{"compound": "low-density amorphous InGaZnO4 (5.24 g/cm³)", "system": "Ga atom (bonded to 4 O; 2.24 Å from the defect) at an O vacancy holding one H (charge -1; as H on metal; the missing O was bonded to 1 In, 1 Ga and 1 Zn; nearest metals Ga at 1.5 Å, Zn at 1.7 Å, In at 2.3 Å, Zn at 3.0 Å and Zn at 3.3 Å)", "method": "LAK on r2SCAN geometries", "remark": "such values missed their lab check; a learned potential made the glass; it may ionize in a larger cell; metals trap two of the electrons, and in HSE06 such forms are almost never as stable as charge +1", "⁷¹Ga C_Q [MHz]": 12.8}
{"compound": "a-Ga-Zn-O (cation ratio Ga:Zn = 2:1)", "system": "Ga atom (bonded to 4 O at 1.79 to 1.89 Å), melt-quench model no. 4, without defects", "method": "LAK on r2SCAN geometries", "remark": "such values missed their lab check; a learned potential made the glass; the sign means little, as η is near 1", "⁷¹Ga C_Q [MHz]": -15.0}
{"compound": "amorphous phase of In-Ga-Zn-O with 1:4:1 cation stoichiometry", "system": "Ga atom (neighbours O at 1.87, 1.88, 1.91, 1.94 and 2.30 Å; nearest metal Zn at 2.98 Å; 2.84 Å from the defect) at interstitial H (charge +1; as a hydroxyl; nearest metals Ga at 2.3 Å, In at 2.5 Å, In at 2.5 Å, Ga at 2.6 Å and Ga at 2.8 Å)", "method": "r²SCAN", "remark": "such values missed their lab check; a learned potential made the glass", "⁷¹Ga C_Q [MHz]": -18.0, "EFG asymmetry parameter η": 0.36}
{"compound": "a-Ga-Zn-O (cation ratio Ga:Zn = 1:1)", "system": "Ga atom (bonded to 5 O at 1.83 to 2.08 Å), melt-quench model no. 8, without defects", "method": "LAK on r2SCAN geometries", "remark": "such values missed their lab check; a learned potential made the glass", "⁷¹Ga C_Q [MHz]": -21.5}
{"compound": "a-In-Ga-O (cation ratio In:Ga = 1:5)", "system": "Ga atom (bonded to 5 O; 3.99 Å from the defect) at an O vacancy (charge +2; the missing O was bonded to 1 In and 2 Ga; nearest metals Ga at 2.5 Å, In at 2.7 Å, In at 3.4 Å, Ga at 3.6 Å and Ga at 3.7 Å)", "method": "LAK on r2SCAN geometries", "remark": "such values missed their lab check; a learned potential made the glass; includes a lasting rearrangement of the glass", "⁷¹Ga C_Q [MHz]": 7.8}
{"compound": "amorphous phase of In-Ga-Zn-O with 2:3:1 cation stoichiometry", "system": "Ga atom (bonded to 4 O; 3.39 Å from the defect) at interstitial H (charge -1; as a hydroxyl; nearest metals Ga at 2.6 Å, Ga at 2.6 Å, Ga at 2.8 Å, Ga at 3.4 Å and Zn at 3.4 Å)", "method": "HSE06 on r2SCAN geometries", "remark": "such values missed their lab check; a learned potential made the glass; it may ionize in a larger cell; metals trap two of the electrons, and in HSE06 such forms are almost never as stable as charge +1", "⁷¹Ga C_Q [MHz]": 26.7}
{"compound": "amorphous phase of In-Ga-Zn-O with 2:1:1 cation stoichiometry", "system": "Ga atom (bonded to 4 O; 3.82 Å from the defect) at an O vacancy holding one H (charge -1; as H on metal; the missing O was bonded to 1 Ga and 2 Zn; nearest metals Zn at 1.6 Å, Ga at 1.6 Å, Zn at 2.6 Å, Zn at 2.7 Å and Zn at 3.4 Å)", "method": "r²SCAN", "remark": "such values missed their lab check; a learned potential made the glass; it may ionize in a larger cell; metals trap two of the electrons, and in HSE06 such forms are almost never as stable as charge +1", "⁷¹Ga C_Q [MHz]": -12.5, "EFG asymmetry parameter η": 0.77}
{"compound": "amorphous phase of In-Ga-Zn-O with 3:1:1 cation stoichiometry", "system": "Ga atom (bonded to 4 O; 1.65 Å from the defect) at an O vacancy (charge +2; the missing O was bonded to 2 In and 1 Ga; nearest metals Ga at 1.7 Å, In at 2.1 Å, In at 2.3 Å, In at 3.2 Å and Ga at 3.3 Å)", "method": "HSE06 on r2SCAN geometries", "remark": "such values missed their lab check; a learned potential made the glass", "⁷¹Ga C_Q [MHz]": 20.0}
{"compound": "a-In-Ga-O (cation ratio In:Ga = 1:2)", "system": "Ga atom (bonded to 5 O; 3.73 Å from the defect) at an O vacancy (charge +2; the missing O was bonded to 2 In and 1 Ga; nearest metals In at 1.6 Å, Ga at 2.6 Å, In at 2.6 Å, Ga at 3.1 Å and Ga at 3.6 Å)", "method": "LAK on r2SCAN geometries", "remark": "such values missed their lab check; a learned potential made the glass; includes a lasting rearrangement of the glass", "⁷¹Ga C_Q [MHz]": -9.5}
{"compound": "a-In-Ga-O (cation ratio In:Ga = 2:1)", "system": "Ga atom (bonded to 4 O; 2.73 Å from the defect) at an O vacancy (charge +2; the missing O was bonded to 2 In and 1 Ga; nearest metals Ga at 2.0 Å, In at 2.3 Å, In at 2.5 Å, Ga at 2.7 Å and In at 3.0 Å)", "method": "r²SCAN", "remark": "such values missed their lab check; a learned potential made the glass", "⁷¹Ga C_Q [MHz]": 26.5, "EFG asymmetry parameter η": 0.76}
{"compound": "a-Ga-Zn-O (cation ratio Ga:Zn = 5:1)", "system": "Ga atom (bonded to 4 O; 3.84 Å from the defect) at interstitial H (charge -1; as H on metal; nearest metals Ga at 1.6 Å, Ga at 2.3 Å, Ga at 2.8 Å, Ga at 2.9 Å and Zn at 3.0 Å)", "method": "r²SCAN", "remark": "such values missed their lab check; a learned potential made the glass; usually not the lowest form at this charge", "⁷¹Ga C_Q [MHz]": 16.0, "EFG asymmetry parameter η": 0.46}
{"compound": "am-Ga2O3", "system": "Ga atom (bonded to 4 O and 1 H; to 4 O without the defect; 1.83 Å from the defect) at interstitial H (charge -1; as H on metal; nearest metals Ga at 1.6 Å, Ga at 1.8 Å, Ga at 3.3 Å, Ga at 3.3 Å and Ga at 3.4 Å)", "method": "r²SCAN", "remark": "such values missed their lab check; a learned potential made the glass; usually not the lowest form at this charge", "⁷¹Ga C_Q [MHz]": -18.2, "EFG asymmetry parameter η": 0.30}
{"compound": "a-Ga-Zn-O (cation ratio Ga:Zn = 1:2)", "system": "Ga atom (with a share of the trapped electrons; neighbours O at 1.84, 1.89 and 1.96 Å; nearest metal Zn at 2.52 Å; 1.59 Å from the defect) at an O vacancy holding one H (charge -1; as H on metal; the missing O was bonded to 1 Ga and 2 Zn; nearest metals Zn at 1.4 Å, Ga at 1.6 Å, Zn at 2.3 Å, Zn at 3.2 Å and Zn at 3.3 Å)", "method": "HSE06 on r2SCAN geometries", "remark": "such values missed their lab check; a learned potential made the glass; metals trap two of the electrons, and in HSE06 such forms are almost never as stable as charge +1", "⁷¹Ga C_Q [MHz]": -23.2, "EFG asymmetry parameter η": 0.78}
{"compound": "amorphous phase of In-Ga-Zn-O with 1:3:6 cation stoichiometry", "system": "Ga atom (bonded to 4 O; 3.05 Å from the defect) at an O vacancy (charge 0; the missing O was bonded to 1 Ga and 3 Zn; nearest metals Zn at 1.5 Å, Ga at 2.2 Å, Zn at 2.4 Å, Zn at 2.6 Å and Ga at 3.1 Å)", "method": "LAK on r2SCAN geometries", "remark": "such values missed their lab check; a learned potential made the glass; it may ionize in a larger cell", "⁷¹Ga C_Q [MHz]": -16.1}
{"compound": "amorphous phase of In-Ga-Zn-O with 3:2:1 cation stoichiometry", "system": "Ga atom (bonded to 4 O; 3.04 Å from the defect) at an O vacancy holding one H (charge +1; as H on metal; the missing O was bonded to 1 In and 2 Ga; nearest metals Ga at 1.7 Å, Ga at 2.1 Å, In at 2.5 Å, Ga at 3.0 Å and Zn at 3.6 Å)", "method": "r²SCAN", "remark": "such values missed their lab check; a learned potential made the glass", "⁷¹Ga C_Q [MHz]": 9.6, "EFG asymmetry parameter η": 0.89}
{"compound": "a-In-Ga-O (cation ratio In:Ga = 1:1)", "system": "Ga atom (bonded to 4 O at 1.81 to 1.86 Å), melt-quench model no. 8, without defects", "method": "r2SCAN with semicore states", "remark": "such values missed their lab check; a learned potential made the glass", "⁷¹Ga C_Q [MHz]": 17.4}